DFT results

splitting of surface-bound NbH into adsorbed niobium and hydrogen atoms on Si-terminated NbSi2(10-12) by rev-vdW-DF2 -> TS Nb···H distance (bond cleavage) 2.67 Å, abs(ν_imag) at the TS, rigid slab 318 cm⁻¹, net atomic Bader charges summed over the adsorbate in the transition state 0.06 e, change in forward activation energy on including zero-point energy -0.04 eV